Calculated properties

At the PBE level, cubic CrO$_{6}$ReSr$_{2}$ (space group No. 225) (+1% biaxial strain in (001), no Poisson relaxation) (remark: doubtful) shows a mean nearest-neighbor separation of 2.140 Å, a minimum first-shell distance around Sr of 2.797 Å and a distance from strontium to the furthest atom in its first coordination sphere of 2.810 Å.
According to PBEsol, Sr2HfRuO6 (space group I4/m) has a ΔH$_{f}$ of -2.7 eV per atom.